Task: estimate the r²SCAN+U result for Pb3FeF9·H2O in P-1.
Answer: K/μ 2.47, speed of sound (longitudinal) 3.45 km/s, speed of sound (transverse waves) 1.77 km/s, average sound speed v$_{avg}$ 1.98 km/s, T$_{Debye}$ 248 K and κ$_L$,min 0.69 W/(m K)

Task: estimate the HSE06 result for monoclinic Fe$_2$V(PO$_4$)$_3$ in C2/c.
Answer: computed min. direct gap 3.42 eV

Q: What does r²SCAN+rVV10 give for monoclinic C$_{20}$H$_{12}$MnN$_2$O$_4$ in C2/c?
A: The a-axis hole effective mass is 7.2 m_0 and the hole effective mass along b is 19 m_0.

Task: estimate the r²SCAN+rVV10 shifted to the HSE06 gap result for monoclinic Ba$_3$ScP$_3$ (barium scandium phosphide) in P2$_1$/c.
Answer: long-wavelength refractive index 2.67, high-frequency dielectric constant 7.12, refractive index at 589 nm 3.46, Δn(λ → ∞) 0.094, Δn(589 nm) 0.547 and photon energy at which the direct absorption coefficient reaches 1 μm⁻¹ 2.07 eV

Task: estimate the r²SCAN result for Pd2Pt3Zn4 in P-3m1.
Answer: number of 4d electrons per palladium atom in filled states 9.5, palladium 4d band centre (filled states only, Fermi level at zero) -2.99 eV, number of 5d electrons per platinum atom in filled states 9.3, platinum 5d band centre (filled states only, Fermi level at zero) -3.05 eV, number of 3d electrons per zinc atom in filled states 10 and zinc 3d band centre (filled states only, Fermi level at zero) -7.26 eV

Q: What does r²SCAN give for monoclinic Y$_4$RuBi intermetallic in C2/c?
A: The spin contribution to the total magnetic moment with SOC is 0.39 μB per formula unit.

Q: What does r²SCAN give for Rh3PtB2 in Pm (remark: metallic, and in good metals electrons carry most of the heat)?
A: The K/μ is 3.97, the speed of sound (longitudinal) is 5.28 km/s, the speed of sound (transverse waves) is 2.29 km/s, the average sound speed v$_{avg}$ is 2.59 km/s, the T$_{Debye}$ is 335 K and the κ$_L$,min is 1.0 W/(m K).

Task: estimate the r²SCAN result for cubic Zn$_3$Sb$_4$O$_6$F$_6$ in I$\bar{4}$3m.
Answer: shear modulus 29.8 GPa, modulus of elasticity 79.7 GPa, lateral contraction ratio ν 0.34, calculated density 5.45 g/cm3, hydrostatic bulk modulus 81.3 GPa and universal anisotropy factor A$_U$ 0.06